First-principles data

Q: What does revPBE give for tetragonal CrWO6 [P4/mmm, tetragonal]?
A: The lowest optical-branch frequency at the BZ center (negative for an imaginary mode) is -567.2 cm⁻¹.

Task: estimate the PBEsol result for monoclinic Mo3ZrN4 [C2/m, monoclinic].
Answer: lowest optical-branch frequency at the BZ center (negative for an imaginary mode) -91.79 cm⁻¹

Task: estimate the PET-OMat-S (machine-learned potential) result for Fe3Co3Mg2C2 [P4mm].
Answer: lowest optical-branch frequency at the BZ center (negative for an imaginary mode) 122.2 cm⁻¹

Q: What does PET-OMAD-S+D3(BJ) (machine-learned potential) give for RbMg2AsSe [I-4m2] (-1.5% biaxial strain in the (001) plane, other dimensions held)?
A: The lowest optical-branch frequency at the BZ center (negative for an imaginary mode) is 19.50 cm⁻¹.

Task: estimate the LDA result for trigonal TeSe [P3221, trigonal] (under biaxial strain of +0.8% in the (0001) plane).
Answer: lowest optical-branch frequency at the BZ center (negative for an imaginary mode) 44.13 cm⁻¹

Q: What does PET-OMat-S (machine-learned potential) give for KRbSn2I6 [P4/mmm]?
A: The lowest optical-branch frequency at the BZ center (negative for an imaginary mode) is -44.82 cm⁻¹.

When unstrained Al2O3 (phase not stated) is measured, the electronic permittivity is 3.1 (square of refractive index). When unstrained Al2O3 (sapphire, R-3c) is measured, the refractive index is 1.76 (birefringent).
Q: What does PBEsol give for theta-Al2O3 (-2% uniaxial deformation along [001])?
A: The lowest optical-branch frequency at the BZ center (negative for an imaginary mode) is 179.8 cm⁻¹, the average ε_∞ is 3.180 and the long-wavelength index of refraction (isotropic average) is 1.783.

Q: What does rVV10 give for hexagonal Zn2PI [P-6m2, hexagonal] (under an applied pressure of 0.5 GPa)?
A: The lowest optical-branch frequency at the BZ center (negative for an imaginary mode) is -34.35 cm⁻¹.

Task: estimate the rev-vdW-DF2 result for tetragonal HfGeO4 [P-4m2, tetragonal].
Answer: lowest optical-branch frequency at the BZ center (negative for an imaginary mode) -55.23 cm⁻¹

Task: estimate the r2SCAN result for Al4P3N [P-43m].
Answer: lowest optical-branch frequency at the BZ center (negative for an imaginary mode) 165.1 cm⁻¹

Q: What does GFN1-xTB (tight binding) give for monoclinic Ni5Co3Si8 [Pm, monoclinic]?
A: The lowest optical-branch frequency at the BZ center (negative for an imaginary mode) is 71.20 cm⁻¹.

Q: What does PBEsol give for tetragonal Zr2PbBaO6 [I4mm, tetragonal]?
A: The lowest optical-branch frequency at the BZ center (negative for an imaginary mode) is -60.32 cm⁻¹, the average ε_∞ is 5.534, the long-wavelength index of refraction (isotropic average) is 2.353 and the optical birefringence (extraordinary minus ordinary) is -0.028.

Task: estimate the AM05 result for hexagonal-diamond Ge [P63/mmc, hexagonal].
Answer: lowest optical-branch frequency at the BZ center (negative for an imaginary mode) 61.28 cm⁻¹

Q: What does SevenNet-l3i5 (machine-learned potential) give for Hf2ZrNbO8 [Amm2]?
A: The lowest optical-branch frequency at the BZ center (negative for an imaginary mode) is 62.79 cm⁻¹.

Task: estimate the PET-OMAD-S (machine-learned potential) result for CuPt-ordered InGaAs2 [R3m] (-1.5% biaxial strain in the (0001) plane, other dimensions held).
Answer: lowest optical-branch frequency at the BZ center (negative for an imaginary mode) 39.89 cm⁻¹

Task: estimate the LDA result for monoclinic SnZrS4 [P2/m, monoclinic] (+2% uniaxial deformation along [001]).
Answer: lowest optical-branch frequency at the BZ center (negative for an imaginary mode) 40.89 cm⁻¹

Q: What does PBE+D3(BJ) give for tetragonal ScLuO2Cl2 [P4mm, tetragonal]?
A: The lowest optical-branch frequency at the BZ center (negative for an imaginary mode) is 53.66 cm⁻¹, the average ε_∞ is 4.369, the long-wavelength index of refraction (isotropic average) is 2.090 and the optical birefringence (extraordinary minus ordinary) is -0.163.

Task: estimate the optB88-vdW result for rhombohedral ordered In0.5Ga0.5N [R-3m, rhombohedral] (under an applied pressure of 16 GPa).
Answer: lowest optical-branch frequency at the BZ center (negative for an imaginary mode) 148.5 cm⁻¹

Q: What does revPBE+D3(BJ) give for BCT-ZnO?
A: The lowest optical-branch frequency at the BZ center (negative for an imaginary mode) is 37.16 cm⁻¹.

Q: What does r2SCAN give for trigonal ordered Ga0.5Al0.5As [P3m1, trigonal]?
A: The lowest optical-branch frequency at the BZ center (negative for an imaginary mode) is 68.73 cm⁻¹.

Q: What does RPBE give for monoclinic MoW2Zr [P2/m, monoclinic]?
A: The lowest optical-branch frequency at the BZ center (negative for an imaginary mode) is 129.4 cm⁻¹.

Q: What does MACE-MPA-0 (machine-learned potential) give for triclinic Mg3GeZn2O6 [P1, triclinic]?
A: The lowest optical-branch frequency at the BZ center (negative for an imaginary mode) is 79.76 cm⁻¹.

Task: estimate the Stillinger-Weber (force field) result for CdHgSe2 [P3m1] (-3% biaxial strain in the (11-20) plane).
Answer: lowest optical-branch frequency at the BZ center (negative for an imaginary mode) 58.26 cm⁻¹

Task: estimate the PET-OMAD-S+D3(BJ) (machine-learned potential) result for trigonal ordered In0.5Ga0.5Se [P-3m1, trigonal] (+2.4% (0001) biaxial strain, out-of-plane dimension fixed).
Answer: lowest optical-branch frequency at the BZ center (negative for an imaginary mode) 19.37 cm⁻¹

Q: What does PBEsol give for HfZrGe2O8 [C2/m]?
A: The lowest optical-branch frequency at the BZ center (negative for an imaginary mode) is -90.82 cm⁻¹.

Task: estimate the LDA result for tetragonal ordered TiGa0.5Al0.5 [P4/mmm, tetragonal] (under biaxial strain of +1.5% in the (001) plane).
Answer: lowest optical-branch frequency at the BZ center (negative for an imaginary mode) 158.7 cm⁻¹

Task: estimate the SevenNet-0 (machine-learned potential) result for rhombohedral Sb (under biaxial strain of +1% in the (0001) plane).
Answer: lowest optical-branch frequency at the BZ center (negative for an imaginary mode) 92.94 cm⁻¹

Q: What does rVV10 give for trigonal ordered WSe0.5Te1.5 [P3m1, trigonal] (under biaxial strain of +3.6% in the (0001) plane)?
A: The lowest optical-branch frequency at the BZ center (negative for an imaginary mode) is 20.06 cm⁻¹.

Q: What does MACE-MPA-0 (machine-learned potential) give for cubic Ti2CoO4 [Fd-3m, cubic]?
A: The lowest optical-branch frequency at the BZ center (negative for an imaginary mode) is 125.0 cm⁻¹.

Task: estimate the PBE result for monoclinic NbAlSr4O8 [C2/m, monoclinic].
Answer: lowest optical-branch frequency at the BZ center (negative for an imaginary mode) 89.75 cm⁻¹

Task: estimate the PBEsol result for tetragonal ZnLiPS4 [I-4, tetragonal] (-4.5% (001) biaxial strain, out-of-plane dimension fixed).
Answer: lowest optical-branch frequency at the BZ center (negative for an imaginary mode) 83.61 cm⁻¹, average ε_∞ 5.427, long-wavelength index of refraction (isotropic average) 2.329 and optical birefringence (extraordinary minus ordinary) -0.002

Task: estimate the PET-OMat-S (machine-learned potential) result for ScMn6Sn3Si3 [P-6m2].
Answer: lowest optical-branch frequency at the BZ center (negative for an imaginary mode) 94.33 cm⁻¹